With PBEsol ΔSCF on r2SCAN+rVV10 geometries, we obtain for a surface Ge atom (bonded to 3 Ge, and to N of the adsorbate; 1.8 Å below the adsorbate-free surface's top heavy atom) beside reacted Hf(NMe2)4 (turned into C8H24ClHfN4 (with Cl from the slab, on Ge)) on Ge(100)-(2×1), with one Cl on each dimer atom (coverage 0.78 per nm²) (remark: its lab check passed, but had no case like this; a 3p hole stands in for the 3d one; other products may be lower; less sure, as electrons probably drifted into a level that the hole pulls down) a core-level Ge 3d5/2 binding energy (from the vacuum level of the adsorbate-free surface, calibrated to one measured line) of 35.61 eV and a core-level Ge 3d5/2 binding-energy shift (relative to the substrate's own line) of 0.41 eV.

Calculations on a surface Ge atom (bonded to Cl and 2 Ge, and to F of the adsorbate; 2.1 Å below the adsorbate-free surface's top heavy atom) beside reacted XeF2 (split into Xe (with no bond to the surface), F (on Ge and Si) and F (on Si)) on Si0.5Ge0.5(100)-(2×1), with one Cl on each dimer atom (coverage 0.82 per nm²) with r2SCAN ΔSCF on r2SCAN+rVV10 geometries (remark: its lab check passed, but had no case like this; one random arrangement of the alloy; a 3p hole stands in for the 3d one; other products may be lower) yield a core-level Ge 3d5/2 binding energy (from the vacuum level of the adsorbate-free surface, calibrated to one measured line) of 36.70 eV, a core-level Ge 3d5/2 binding-energy shift (relative to the substrate's own line) of 1.72 eV, an initial-state part of the Ge 3d5/2 shift (relative to the substrate's own line) of 1.43 eV and a final-state (screening) part of the Ge 3d5/2 shift (relative to the substrate's own line) of 0.29 eV.